First-principles data

crystal; system; theory; remark; energy of reaction, from isolated reactants to product [eV]
clean GaAs(001) beta2(2x4); reaction H2S(g) → SH* + H* (dissociative adsorption) at the two atoms of one dimer (bare As and bare As), the dimer is a top one, 2.55 nm² cell; RPBE//r2SCAN+rVV10; not checked against measurements; 0.78